Computed values

1. FePt₂, slab cut parallel to the (101̄0) plane, approximately 13 Å thick, with Ru on the outermost Fe sites: r²SCAN (remark: doubtful) electron work function 5.26 eV